Calculated properties

MgAl2Se4 [I-42m] by r2SCAN+rVV10 -> shortest Al–Se distance 2.41 Å, shortest Mg–Se distance 2.56 Å